Simulation summary

Crystal  Symmetry  Case  Theory  Remark  Result
Sc2AgS  Cmcm, no. 63  (131) slab  r²SCAN  -  surface energy 1.12 J/m²
LaBi3Ni4O12  P1, no. 1  -  r²SCAN+U  -  shear modulus 64 GPa; Young's modulus 167 GPa
WZ aluminum arsenide  -  -  HSE06+D3  -  net magnetic moment 0.00 μB per atom
Pt2MnSi  Cmcm, no. 63  -  r²SCAN  the magnetic order is undecided  net magnetic moment 1.05 μB per atom